Simulation summary

r²SCAN+rVV10//rev-vdW-DF2 gives NH-covered Si-terminated NiSi2(111) (surface cell area 1.15 nm²) (remark: not checked against measurements; the surface itself rearranges; lies above a mixture of thinner and denser layers in rev-vdW-DF2) an average formation energy per adsorbed species at 5.2 per square nanometre, relative to NH3 and H2 in the gas phase of 0.13 eV and an average formation energy per adsorbed species at 7.8 per square nanometre, relative to NH3 and H2 in the gas phase of 0.08 eV.
optB88-vdW//rev-vdW-DF2 predicts that a cyclopentadienyl (Cp) adlayer on Mo(111) (surface cell area 1.55 nm²) (remark: not checked against measurements) has an average formation energy per adsorbed species at 0.6 per square nanometre, relative to CH4 and H2 in the gas phase of 3.60 eV, an average formation energy per adsorbed species at 1.3 per square nanometre, relative to CH4 and H2 in the gas phase of 3.81 eV, an average formation energy per adsorbed species at 1.9 per square nanometre, relative to CH4 and H2 in the gas phase of 3.90 eV, an average formation energy per adsorbed species at 2.6 per square nanometre, relative to CH4 and H2 in the gas phase of 4.08 eV, an average formation energy per adsorbed species at 3.9 per square nanometre, relative to CH4 and H2 in the gas phase of 4.40 eV and an average formation energy per adsorbed species at 4.5 per square nanometre, relative to CH4 and H2 in the gas phase of 4.74 eV.
rev-vdW-DF2 predicts that an adlayer of atomic I on Al-terminated Ni2Al3(10-11) (1.21 nm² cell) (remark: not checked against measurements) has a mean formation energy per adsorbate at 0.8 per nm², against I2(g) of -2.24 eV, a mean formation energy per adsorbate at 1.7 per nm², against I2(g) of -2.25 eV, a mean formation energy per adsorbate at 2.5 per nm², against I2(g) of -2.19 eV, a mean formation energy per adsorbate at 3.3 per nm², against I2(g) of -2.15 eV, a mean formation energy per adsorbate at 4.1 per nm², against I2(g) of -2.09 eV and a mean formation energy per adsorbate at 5.0 per nm², against I2(g) of -1.99 eV.
optB88-vdW//rev-vdW-DF2 predicts that an adlayer of CH3C on Ni(111) (0.85 nm² cell) (remark: not checked against measurements; a forced packing, past saturation) has an average formation energy per adsorbed species at 11.8 per square nanometre, relative to CH4 and H2 in the gas phase of 2.31 eV and an average formation energy per adsorbed species at 13.0 per square nanometre, relative to CH4 and H2 in the gas phase of 2.89 eV.
r²SCAN+rVV10//rev-vdW-DF2 gives rhodium (111) substrate carrying an adsorbed layer of atomic silicon (surface cell area 1.01 nm²) (remark: the slab's lower magnetic state isn't used) an average formation energy per adsorbed species at 1.0 per square nanometre, relative to SiH4 and H2 in the gas phase of -1.54 eV, an average formation energy per adsorbed species at 4.0 per square nanometre, relative to SiH4 and H2 in the gas phase of -1.48 eV, an average formation energy per adsorbed species at 6.0 per square nanometre, relative to SiH4 and H2 in the gas phase of -1.45 eV, an average formation energy per adsorbed species at 7.9 per square nanometre, relative to SiH4 and H2 in the gas phase of -1.41 eV, an average formation energy per adsorbed species at 9.9 per square nanometre, relative to SiH4 and H2 in the gas phase of -1.35 eV and an average formation energy per adsorbed species at 11.9 per square nanometre, relative to SiH4 and H2 in the gas phase of -1.22 eV.
optB88-vdW//rev-vdW-DF2 gives atomic Ti adlayer on Si-terminated C54-TiSi2(111) (surface cell area 1.36 nm²) (remark: not checked against measurements; the surface itself rearranges; at best metastable in rev-vdW-DF2; the program warned about an electronic state; may be far too high, as forms that rebuild the surface were set aside) a mean formation energy per adsorbate under Ti-rich conditions (μ_Ti of the bulk solid) at 7.3 nm⁻² of -0.18 eV and a mean formation energy per adsorbate under Ti-rich conditions (μ_Ti of the bulk solid) at 22.0 nm⁻² of 0.19 eV.
rev-vdW-DF2 gives (CH3)3CN-covered Si-terminated tetragonal MoSi2(112) (surface cell area 1.24 nm²) (remark: not checked against measurements) an adlayer energy of formation normalized per adsorbate, 0.8 adsorbates per nm², reference gases CH4, NH3 and H2 of 1.70 eV, an adlayer energy of formation normalized per adsorbate, 1.6 adsorbates per nm², reference gases CH4, NH3 and H2 of 1.74 eV, an adlayer energy of formation normalized per adsorbate, 2.4 adsorbates per nm², reference gases CH4, NH3 and H2 of 1.90 eV, an adlayer energy of formation normalized per adsorbate, 3.2 adsorbates per nm², reference gases CH4, NH3 and H2 of 2.12 eV and an adlayer energy of formation normalized per adsorbate, 4.0 adsorbates per nm², reference gases CH4, NH3 and H2 of 2.50 eV.
optB88-vdW//rev-vdW-DF2 predicts that an adlayer of atomic I on Sc/Si-terminated ScSi(010) (axes c < a < b) (1.16 nm² cell) (remark: not checked against measurements; at best metastable in rev-vdW-DF2; a forced packing, past saturation; the program warned about an electronic state) has a mean formation energy per adsorbate at 7.7 per nm², against I2(g) of -1.91 eV.
optB88-vdW//rev-vdW-DF2 predicts that an adlayer of SiH3 on Ni/Si-terminated NiSi(111) (1.16 nm² cell) (remark: not checked against measurements) has an average formation energy per adsorbed species at 6.9 per square nanometre, relative to SiH4 and H2 in the gas phase of -0.41 eV, an average formation energy per adsorbed species at 7.8 per square nanometre, relative to SiH4 and H2 in the gas phase of -0.31 eV, an average formation energy per adsorbed species at 8.6 per square nanometre, relative to SiH4 and H2 in the gas phase of -0.12 eV and an average formation energy per adsorbed species at 10.4 per square nanometre, relative to SiH4 and H2 in the gas phase of 0.38 eV.
rev-vdW-DF2 gives an adlayer of CH3C on Si-terminated Mo3Si(110) (1.35 nm² cell) (remark: not checked against measurements) an average formation energy per adsorbed species at 0.7 per square nanometre, relative to CH4 and H2 in the gas phase of 1.80 eV, an average formation energy per adsorbed species at 3.0 per square nanometre, relative to CH4 and H2 in the gas phase of 1.77 eV, an average formation energy per adsorbed species at 4.4 per square nanometre, relative to CH4 and H2 in the gas phase of 1.85 eV, an average formation energy per adsorbed species at 5.9 per square nanometre, relative to CH4 and H2 in the gas phase of 1.91 eV, an average formation energy per adsorbed species at 7.4 per square nanometre, relative to CH4 and H2 in the gas phase of 1.99 eV and an average formation energy per adsorbed species at 8.9 per square nanometre, relative to CH4 and H2 in the gas phase of 2.14 eV.
rev-vdW-DF2 predicts that HCOO adlayer on the Ru(10-15) surface (surface cell area 1.35 nm²) (remark: lies above a mixture of thinner and denser layers in rev-vdW-DF2) has an adlayer energy of formation normalized per adsorbate, 8.1 adsorbates per nm², reference gases H2O, CH4 and H2 of 0.84 eV.
r²SCAN+rVV10//rev-vdW-DF2 gives an adlayer of atomic Cl on Al-terminated RuAl(100) (1.07 nm² cell) (remark: not checked against measurements) a mean formation energy per adsorbate at 11.2 per nm², against Cl2(g) of -2.07 eV.
r²SCAN+rVV10//rev-vdW-DF2 predicts that O adlayer on the Al-terminated Al3Ta(110) surface (surface cell area 1.4 nm²) (remark: not checked against measurements; the surface itself rearranges; lies above a mixture of thinner and denser layers in rev-vdW-DF2) has a mean formation energy per adsorbate at 12.9 per nm², against O2(g) of -4.22 eV.
RPBE//rev-vdW-DF2 predicts that NH2-covered Al-terminated Al3Ti(110) (surface cell area 1.4 nm²) (remark: not checked against measurements; the surface itself rearranges; may be far too high, as forms that rebuild the surface were set aside) has an average formation energy per adsorbed species at 12.9 per square nanometre, relative to NH3 and H2 in the gas phase of -0.20 eV and an average formation energy per adsorbed species at 15.0 per square nanometre, relative to NH3 and H2 in the gas phase of 0.16 eV.
rev-vdW-DF2 gives an adlayer of CHC on N-terminated ε-TaN(10-11) (1.12 nm² cell) (remark: not checked against measurements; the surface itself rearranges; at best metastable in rev-vdW-DF2; lies above a mixture of thinner and denser layers in rev-vdW-DF2) an average formation energy per adsorbed species at 8.0 per square nanometre, relative to CH4 and H2 in the gas phase of 3.27 eV.
optB88-vdW//rev-vdW-DF2 predicts that SiH-covered Si-terminated TaSi2(10-12) (surface cell area 1.53 nm²) (remark: not checked against measurements; the surface itself rearranges; at best metastable in rev-vdW-DF2) has an average formation energy per adsorbed species at 13.8 per square nanometre, relative to SiH4 and H2 in the gas phase of -0.03 eV and an average formation energy per adsorbed species at 14.4 per square nanometre, relative to SiH4 and H2 in the gas phase of 0.04 eV.
optB88-vdW//rev-vdW-DF2 gives Al(CH3) adlayer on the Ir(111) surface (surface cell area 1.03 nm²) (remark: not checked against measurements) a ΔEf per adsorbate at 1.0 nm^-2 vs. Al(s), CH4(g), H2(g), mean of -1.73 eV, a ΔEf per adsorbate at 2.9 nm^-2 vs. Al(s), CH4(g), H2(g), mean of -1.76 eV, a ΔEf per adsorbate at 3.9 nm^-2 vs. Al(s), CH4(g), H2(g), mean of -1.78 eV, a ΔEf per adsorbate at 5.8 nm^-2 vs. Al(s), CH4(g), H2(g), mean of -1.76 eV, a ΔEf per adsorbate at 6.8 nm^-2 vs. Al(s), CH4(g), H2(g), mean of -1.75 eV and a ΔEf per adsorbate at 8.7 nm^-2 vs. Al(s), CH4(g), H2(g), mean of -1.56 eV.
optB88-vdW//rev-vdW-DF2 gives NH2/δ-Ni2Si(100), Ni-terminated surface (lattice constants c > a > b) (surface cell area 1.05 nm²) (remark: not checked against measurements; the surface itself rearranges; may be far too high, as forms that rebuild the surface were set aside) an average formation energy per adsorbed species at 13.4 per square nanometre, relative to NH3 and H2 in the gas phase of -0.02 eV.
RPBE//rev-vdW-DF2 predicts that Sc-covered Al3Sc(111) surface with Al/Sc termination (atomic Sc adlayer) (surface cell area 1.16 nm²) (remark: not checked against measurements; lies above a mixture of thinner and denser layers in rev-vdW-DF2) has a mean formation energy per adsorbate under Sc-rich conditions (μ_Sc of the bulk solid) at 6.9 nm⁻² of 0.09 eV.
RPBE//rev-vdW-DF2 gives an adlayer of Me-amd on Al-terminated θ-CuAl2(001) (1.46 nm² cell, Me-amd: N,N'-dimethylacetamidinate) (remark: not checked against measurements; the surface itself rearranges) an adlayer energy of formation normalized per adsorbate, 4.1 adsorbates per nm², reference gases CH4, NH3 and H2 of 5.65 eV.
rev-vdW-DF2 predicts that CH3O adsorbed on Al-terminated γ-TiAl(110) (surface cell area 1.37 nm²) (remark: not checked against measurements; the surface itself rearranges) has an adlayer energy of formation normalized per adsorbate, 7.3 adsorbates per nm², reference gases CH4, H2O and H2 of -0.20 eV.
RPBE//rev-vdW-DF2 gives C adatom layer on CoSi(100) terminated by both Co and Si atoms (surface cell area 1.17 nm²) (remark: not checked against measurements; the surface itself rearranges) an average formation energy per adsorbed species at 0.9 per square nanometre, relative to CH4 and H2 in the gas phase of 3.09 eV, an average formation energy per adsorbed species at 3.4 per square nanometre, relative to CH4 and H2 in the gas phase of 3.09 eV, an average formation energy per adsorbed species at 5.1 per square nanometre, relative to CH4 and H2 in the gas phase of 2.96 eV, an average formation energy per adsorbed species at 6.8 per square nanometre, relative to CH4 and H2 in the gas phase of 2.95 eV and an average formation energy per adsorbed species at 8.5 per square nanometre, relative to CH4 and H2 in the gas phase of 3.01 eV.
rev-vdW-DF2 predicts that CN adlayer on the Cu(111) surface (surface cell area 0.9 nm²) (remark: the surface itself rearranges; at best metastable in rev-vdW-DF2) has an adlayer energy of formation normalized per adsorbate, 6.7 adsorbates per nm², reference gases CH4, NH3 and H2 of 2.89 eV.
RPBE//rev-vdW-DF2 gives an atomic nitrogen overlayer on ZrSi2(021) (Si termination, c < a < b) (surface cell area 0.92 nm²) (remark: not checked against measurements; the surface itself rearranges; lies above a mixture of thinner and denser layers in rev-vdW-DF2) a mean formation energy per adsorbate at 6.6 per nm², against N2(g) of -0.53 eV, a mean formation energy per adsorbate at 8.7 per nm², against N2(g) of -0.49 eV, a mean formation energy per adsorbate at 10.9 per nm², against N2(g) of -0.55 eV and a mean formation energy per adsorbate at 16.4 per nm², against N2(g) of -0.54 eV.